Simulation summary

CaBiSbB2O7 [R3, no. 146] was studied in TASK, where its effective mass of electrons equals 0.62 m_e. tetragonal bismuth oxybromide [P4/nmm, no. 129] (-1.5% biaxial strain in the (001) plane) was studied in rev-vdW-DF2, where its effective mass of electrons equals 0.39 m_e. β-PbO [Pbcm] (at 2 GPa) was studied in LDA, where its effective mass of electrons equals 0.28 m_e. Lu2CCl2 [P-3m1, no. 164] (on the lattice of Sc2CCl2) was studied in mBEEF, where its effective mass of electrons equals 0.39 m_e. Within LDA, Ga4Al3PAs6 [R3m, no. 160] is found to have an effective mass of electrons of 0.06 m_e. AsInPbCl6 [P312, no. 149] (on the lattice of ScInPbCl6) was studied in r2SCAN (remark: doubtful), where its effective mass of electrons equals 0.76 m_e. Within r2SCAN, foordite (tin niobate) (-2.4% uniaxial strain along [100]) (remark: doubtful) is found to have an effective mass of electrons of 1.84 m_e. Within TASK, SrMg2P2 [I4/mmm, no. 139] is found to have an effective mass of electrons of 0.29 m_e. Within EV93, InGa3Al4N8 [P3m1] (+2.25% uniaxial strain along [0001]) is found to have an effective mass of electrons of 0.32 m_e. Within LAK, a free-standing 2D crystal of Sn2SeTe (remark: doubtful: it relaxed to a cell whose proportions differ from the given one's by over 8%) is found to have an effective mass of electrons of 0.32 m_e. Within HSE06, Na4SO5 [I4, no. 79] is found to have an effective mass of electrons of 0.51 m_e. Within PBEsol, TlLi2BiCl6 [R-3, no. 148] (at 1 GPa) is found to have an effective mass of electrons of 0.69 m_e. Within PBEsol, Sr3Sc2O5Te [P4/mmm, no. 123] is found to have an effective mass of electrons of 0.46 m_e. potassium oxide [P42/mnm, no. 136] was studied in MN15-L, where its effective mass of electrons equals 0.35 m_e. C10H24Cu2N4O8 [P-1, no. 2] was studied in rVV10 (remark: not the ground state; doubtful: two programs disagree under rVV10), where its effective mass of electrons equals 5.08 m_e. As measured, SiO2 (amorphous) has an electron mass of 0.5 m_e (film, tunnelling effective mass, thermally grown thin oxide, Fowler-Nordheim tunnelling). Within HSE06, beta-cristobalite SiO2 [I-42d] (+4.5% shear strain between [100] and [001]) is found to have an effective mass of electrons of 0.56 m_e. Within PBEsol, Ag2AlInO4 [P2/m] is found to have an effective mass of electrons of 0.38 m_e. Experimentally, unstrained AlAs (F-43m) has an electron mass of 0.71 m_e (density-of-states, X minimum). wurtzite aluminum arsenide [P63mc, no. 186] (+2% uniaxial strain along [0001], other dimensions held) was studied in PBEsol+D3, where its effective mass of electrons equals 0.29 m_e. Within PBEsol, Ga2AlBN4 [P-6m2, no. 187] is found to have an effective mass of electrons of 0.33 m_e. AlSbSe [P21/m] (on the lattice of AlAsSe) was studied in rev-vdW-DF2, where its effective mass of electrons equals 0.61 m_e. Mg3P2 [C2/m] was studied in HSE06, where its effective mass of electrons equals 0.39 m_e. Measurements on Kr (solid, Fm-3m) find an electron mass of 0.5 m_e (from Wannier series of methyl iodide impurity, impurity absorption spectra). Within r²SCAN+D3(BJ), krypton [P63/mmc, no. 194] is found to have an effective mass of electrons of 0.47 m_e. Within rVV10, P4SO6 [P21/c, no. 14] (at 2 GPa) is found to have an effective mass of electrons of 1.32 m_e. Ag4SiGeS6 [Cm, no. 8] (at 6 GPa) was studied in MS1, where its effective mass of electrons equals 0.31 m_e.